First-principles data

Calculations on c-boron arsenide with PBEsol yield a hole effective mass (harmonic mean over directions) of 0.229 m_0.
Calculations on monoclinic zirconium molybdate (No. 12) (-1.6% uniaxial strain along [001]) with TASK yield a hole effective mass (harmonic mean over directions) of 2.435 m_0.